Simulation summary

ZrPtSi$_2$ in Pmc2$_1$ by DFT (PBEsol) -> E$_{form}$ -0.7 eV per atom
orthorhombic germanium monosulfide, Br at the S position (Br$_{S}$), 6.25% Br doping, +1.2% biaxial strain in the (100) plane by r2SCAN+rVV10 -> calculated max. energy gap near E$_F$ 1.397 eV, calculated highest occupied to lowest unoccupied eigenvalue gap 0.000 eV [measured: undoped GeS (Pnma): band gap = 1.6 eV]
MgZnO2 in Cm, N substituting for O (site 1 of 8), 1 in 16 by DFT (PBE) -> net magnetic moment of the simulation cell (spin only) 1 μ_B, largest on-site spin moment 0.530 μ_B
hcp Cd in P63/mmc, (0001) surface, 13.2 Å film by DFT (PBEsol) -> N(E) within ~0.2 eV of E$_F$ 0.216 states/eV per atom